Computed values

[vdW-DF-cx] Ba4ISbTe2 [#139]: modulus of rigidity (Hill average) = 16.79 GPa, VRH Young's modulus = 42.61 GPa, C11 = 82.82 GPa, C12 = 6.91 GPa, C13 = 6.66 GPa
[DFT-LDA] Pt3W2 [#156], at 12 GPa: average DOS within approximately ±0.2 eV of the Fermi level = 0.778 states/eV per atom
[GGA-PBEsol] Al5Mn4Ni [#123]: density = 5.489 g/cm3, mean NN distance = 2.542 Å, unit cell dimension a = 2.751 Å, length of lattice vector c = 16.52 Å, mean bond length between the Ni site and its 8 nearest neighbours = 2.479 Å
[LDA+SOC] ordered GeSe0.25Te0.75 [#26]: harmonic average of the effective mass of holes over crystal directions = 0.167 m0